First-principles data

ordered Mg0.5Zn0.5Se (space group #115), Ta_{Mg}, ordered alloy; DD-RSH-CAM; emission width at 300 K (electron capture at charge +2) 0.34 eV
wurtzite beryllium oxide (space group #186), Au_{Be}; DD-RSH-CAM (remark: this method missed its lab check on levels); emission width at 300 K (electron capture at charge 0) 0.86 eV
ordered AlSb0.75As0.25 (space group #215), Pd_{Al}, ordered alloy; HSE; emission width at 300 K (electron capture at charge 0) 0.23 eV
rhombohedral yttrium oxyfluoride (space group #166), Ni_{Y}; HSE (remark: this method missed its lab check on levels); emission width at 300 K (electron capture at charge 0) 0.82 eV
Ga3AlP4 (space group P-43m), Li on Al's site, an ordered alloy; HSE (remark: not converged with the cell's size; a charge may not be stable); emission width at 300 K (electron capture at charge -1) 0.35 eV
YAl3N4 (space group Cm), Ce on Y's site, an ordered alloy; HSE (remark: not checked against measurements); emission width at 300 K (hole capture at charge 0) 0.55 eV
zinc blende ZnS, Rh_{Zn}; DD-RSH-CAM; emission width at 300 K (hole capture at charge -1) 0.38 eV
ordered Ga0.25Al0.75P (space group #215), Ca_{Al}, ordered alloy; HSE (remark: not converged with the cell's size; not checked against measurements); emission width at 300 K (electron capture at charge 0) 0.31 eV
InAl3P4 (space group P-43m), Li on In's site, an ordered alloy; DD-RSH-CAM; emission width at 300 K (electron capture at charge -1) 0.38 eV
1T-hafnium disulfide, Cu_{Hf}; DD-RSH-CAM (remark: a lower state may be missing; a charge may not be stable; this method missed its lab check on levels); emission width at 300 K (electron capture at charge -1) 0.35 eV
ordered Mg0.125Zn0.875Se (space group #216), Fe_{Zn}, ordered alloy, 24g Wyckoff site, 4-fold Se coordination, average bond length 2.46 Å; HSE (remark: this method missed its lab check on levels); emission width at 300 K (electron capture at charge +1) 0.29 eV
Dy2O3 (space group Ia-3), Na on Dy's site, on the 8a site with 6 O neighbours at a mean 2.28 Å; DD-RSH-CAM; emission width at 300 K (electron capture at charge -1) 0.69 eV
zinc blende cadmium sulfide, Pd_{i}; DD-RSH-CAM (remark: a lower state may be missing; this method missed its lab check on levels); emission width at 300 K (hole capture at charge 0) 0.37 eV
c-boron nitride, Pt_{B}; DD-RSH-CAM; emission width at 300 K (hole capture at charge -1) 0.60 eV
ordered Mg0.25Zn0.75Se (space group #215), Hf_{Zn}, ordered alloy; DD-RSH-CAM; emission width at 300 K (hole capture at charge +1) 0.35 eV
Zn4SeS3 (space group P-43m), Si on S's site, an ordered alloy; DD-RSH-CAM; emission width at 300 K (hole capture at charge -1) 0.39 eV